r²SCAN on r²SCAN+rVV10 geometries run on hydrogen-passivated Si0.5Ge0.5(100)-2×1 surface (one H on each dimer atom), F atom (bonded to Si of the surface; F-surface Si 1.62 Å; one of 2 alike) of reacted ClF3 (split into Cl (on Si) and 3 × F (on Si)), coverage 0.82 × 10¹⁴ cm⁻² (remark: one random arrangement of the alloy; other products may be lower) finished: ground-state Bader charge of F = -0.87 e, Bader charge of F with the core hole (hole charge included) = -0.07 e, Bader electron gain ΔN of the adsorbate in response to core ionization (overestimates the transferred charge) = 0.17, spread of initial-state F 1s binding-energy shifts over like sites (maximum minus minimum) = 0.11 eV